Calculated properties

LiSc2O3 (lithium scandium oxide) (I41/amd) was studied in r2SCAN, with faces that a learned potential relaxed and DFT didn't, where its E_form of a 5 nm particle from MLFF-relaxed slabs not re-relaxed in DFT equals -3.096 eV/atom.